First-principles data

r2SCAN gives C₅Ge₂Pb₅ in P3m1, No. 156 (at a pressure of 1 GPa) a density of states within about 0.4 eV of the Fermi level of 0.303 states/eV per atom.
GFN1-xTB (tight binding) predicts that W2MoVS8 in Pmm2 has a density of states within about 0.4 eV of the Fermi level of 0.384 states/eV per atom, a shear modulus (Hill average) of 26.31 GPa, a Young's modulus (Hill average) of 67.61 GPa and a Poisson's ratio (Hill average) of 0.285.
WC predicts that O₅Pb₃V in I4/mcm, No. 140 (remark: doubtful) has a density of states within about 0.4 eV of the Fermi level of 0.203 states/eV per atom.
PBEsol gives CoNiSi₄ in C2/m, No. 12 (-2.4% (001) biaxial strain) a density of states within about 0.4 eV of the Fermi level of 0.172 states/eV per atom, an energy relative to the unstrained cell of 13.45 meV/atom and a mean in-plane stress, positive in tension of -7.399 GPa.
r2SCAN+D3(BJ) predicts that Mo₃ReS₄Te₄ in Pm, No. 6 (+2.4% biaxial strain in (001), no Poisson relaxation) has a density of states within about 0.4 eV of the Fermi level of 0.344 states/eV per atom, an energy relative to the unstrained cell of 16.02 meV/atom and a mean in-plane stress, positive in tension of 4.795 GPa.
PBEsol gives O₅PW in Pnma, No. 62 (+1% biaxial strain in (001), no Poisson relaxation) (remark: doubtful) a density of states within about 0.4 eV of the Fermi level of 0.371 states/eV per atom.
PBEsol gives B₁₂Th in Fm-3m, No. 225 (+2.4% biaxial strain in (111), no Poisson relaxation) a density of states within about 0.4 eV of the Fermi level of 0.134 states/eV per atom, an energy relative to the unstrained cell of 17.93 meV/atom and a mean in-plane stress, positive in tension of 13.80 GPa.
GFN1-xTB (tight binding) predicts that MoNbS₈W₂ in P3m1, No. 156 (-1% (0001) biaxial strain) has a density of states within about 0.4 eV of the Fermi level of 0.253 states/eV per atom, an energy relative to the unstrained cell of 2.040 meV/atom and a mean in-plane stress, positive in tension of -2.083 GPa.
r2SCAN predicts that Al₈C₃Ge₃ in C2/m, No. 12 has a density of states within about 0.4 eV of the Fermi level of 0.194 states/eV per atom.
PBEsol gives Ta2NbN3 in Imm2 (-1.2% biaxial strain in the (001) plane) a density of states within about 0.4 eV of the Fermi level of 0.114 states/eV per atom, an energy relative to the unstrained cell of 6.862 meV/atom and a mean in-plane stress, positive in tension of -8.040 GPa.
optB88-vdW predicts that AuPdSn2 in P3m1 has a density of states within about 0.4 eV of the Fermi level of 0.392 states/eV per atom.
PBE predicts that ReS₂TaTe₂ in Imm2, No. 44 (+3% (010) biaxial strain) has a density of states within about 0.4 eV of the Fermi level of 0.505 states/eV per atom.
PBE gives MnSe₂ in Pnma, No. 62 (constrained to the MnS₂ lattice) a density of states within about 0.4 eV of the Fermi level of 0.597 states/eV per atom and a largest spin moment on one atom of 2.222 μB. Measurements on unstrained MnSe2 (pyrite, Pa-3) find an ordered moment of 5 μB (for Mn).
r2SCAN predicts that delta-MoN in P6₃mc, No. 186 (-0.5% (0001) biaxial strain) has a density of states within about 0.4 eV of the Fermi level of 0.387 states/eV per atom.
LAK gives Co₂Ge₃Sc₃ in Cmcm, No. 63 (-1% (001) biaxial strain) a density of states within about 0.4 eV of the Fermi level of 0.558 states/eV per atom.
PBE+D3(BJ) gives SrInPb in Pnma a density of states within about 0.4 eV of the Fermi level of 0.405 states/eV per atom.